Q: What does DFT (r2SCAN) give for La2Cu4AlSi3 (space group P-4m2)?
A: The quadrupole coupling size (Al) is 10.5 MHz and the highest NQR line (Al) is 3.14 MHz.

Task: estimate the DFT (r2SCAN) result for Ni2IrSn4 (space group R-3m).
Answer: unscreened plasma energy of free electrons 5.73 eV, least unscreened plasma energy over polarisations 4.19 eV, lowest plasmon 15.55 eV, sunlight absorbed by an opaque piece 41 %, daylight through a 10 nm film 24 % and width of hyperbolic range 0.00 eV

Task: estimate the DFT (r2SCAN) result for TaRhPd (space group Cmcm).
Answer: shear modulus 60.4 GPa, Young's modulus 167 GPa, Poisson ratio 0.38, density 14 g/cm³, hydrostatic bulk modulus 240 GPa and universal anisotropy index 5.0

Task: estimate the hybrid DFT (HSE06) result for Ba3TeO6 (space group R-3).
Answer: calculated band gap 4.35 eV

Task: estimate the DFT (r2SCAN) result for WNi6Ir (space group Fmmm).
Answer: reflectance (450 nm) 64 %, reflectance (550 nm) 66 %, reflectance (633 nm) 66 % and reflectance (650 nm) 66 %

Task: estimate the r2SCAN+rVV10 result for KAg2SbS4 (space group I-42m).
Answer: electron density of states mass 0.26 m_e, effective density of conduction states at 300 K 3.4e+18 per cm³, distance to the next conduction band 2.02 eV, hole mass 0.59 m_e, hole density of states mass 0.59 m_e and effective density of valence states at 300 K 1.1e+19 per cm³

Q: What does r2SCAN+rVV10 give for Tb7RhI12 (space group R-3)?
A: The elastic constant (C11) is 43.7 GPa, the elastic constant (C12) is 13.0 GPa, the elastic constant (C13) is 10.4 GPa, the elastic constant (C33) is 27.0 GPa, the elastic constant (C44) is 14.1 GPa and the elastic constant (C14) is 3.5 GPa.

Task: estimate the DFT (r2SCAN) result for YFe2Co2B (space group Cmm2).
Answer: energy of formation -0.23 eV/atom